Simulation summary

With harmonic transition-state theory on r²SCAN+rVV10//rev-vdW-DF2, we obtain for the reaction Ru(dmpd)* + H* → Ru* + Hdmpd* on Ru(10-11) (Hdmpd: 2,4-dimethyl-1,3-pentadiene, dmpd: 2,4-dimethylpentadienyl) (remark: the same calculation in rev-vdW-DF2 missed its lab check on barriers; close to its periodic image, so may depend on the cell's size; the saddle is only one stage's, and another may be higher; DFT didn't follow the whole path; an earlier saddle may be higher) a log10 of the site-normalized forward rate constant in s⁻¹ at unit coverages, 200 °C of -2.6, a log10 of the site-normalized forward rate constant in s⁻¹ at unit coverages, 300 °C of 0.1, a log10 of the site-normalized forward rate constant in s⁻¹ at unit coverages, 400 °C of 2.1 and a log10 of the site-normalized backward rate constant in s⁻¹ at unit coverages, 300 °C of 6.5.

With harmonic transition-state theory on RPBE//rev-vdW-DF2, we obtain for the reaction Mo((CH3)3CN)2(N(CH3)2)2* → Mo((CH3)3CN)2(CH3NCH2)(N(CH3)2)* + H* on Mo(110) precovered with 1.7 N(CH3)2 per nm² (in-plane cell area 1.75 nm²) (remark: may be too fast, as any rise to the separated fragments isn't counted; the reactant is unbound in this method, so this means little) a log10(k_f/s⁻¹) at 200 °C of 5.0, a log10(k_f/s⁻¹) at 300 °C of 6.3 and a log10(k_f/s⁻¹) at 400 °C of 7.3.